As2 Ga5 N2 P1 [R3m] / MACE-MPA-0 (machine-learned potential) / atomic volume: 18.1 Å³/atom
HfZr2Ni4Ge4 (hafnium zirconium nickel germanide) [Immm], ε = +1% along [100], all other strain components zero / HSE06 hybrid DFT / near-Fermi-level density of states (DOS, window half-width ≈ 0.4 eV): 0.300 states/eV per atom / strain-induced change in total energy: 1.345 meV per atom / uniaxial normal stress (compression negative): 2.861 GPa
Ge1 Ni1 Pt5 Si2 [I-4m2] / GGA-PBEsol / atomic volume: 15.2 Å³/atom
Cd5 Mg1 Se2 Te4 [P3m1] / r2SCAN meta-GGA / Debye temperature derived from elastic moduli: 169.4 K
silver(I) arsenate (Ag3AsO4) [P-43n], biaxial ε_∥ = -2%, (001) plane / GGA-PBEsol / near-Fermi-level density of states (DOS, window half-width ≈ 0.4 eV): 0.315 states/eV per atom / strain-induced change in total energy: 3.161 meV per atom / average of the two in-plane principal stresses (tension taken as positive): -1.683 GPa
C14H12Cl6Si2 [P-1] / HSE06+D3 (remark: doubtful) / average electron effective mass: 2.29 m0
Al4 As1 In1 P4 [R3m] / PET-OMat-S (machine-learned potential) / B_0: 74 GPa
Y2ScInN4 (yttrium scandium indium nitride) [Pmmm], in the Y2ScGaN4 lattice / r2SCAN meta-GGA / average electron effective mass: 0.28 m0
Ge3 Nb2 Si1 V6 [C2], in the Hf2V6SiGe3 lattice / GGA-PBEsol / near-Fermi-level density of states (DOS, window half-width ≈ 0.4 eV): 1.020 states/eV per atom
Cd7HgS7Se [R3m], +1% uniaxial strain along [0001] / r2SCAN meta-GGA / average lateral strain: -0.317 %
Na3LiAl4C4 [P-6m2] / SCAN+rVV10 (remark: doubtful: the gap is so narrow that the bands may be crossed or inverted) / theoretical energy band gap: 0.12 eV
intermetallic WCo4Al3 [I4/mmm] / GGA-PBEsol / net magnetic moment μ: 0.36 Bohr magnetons per atom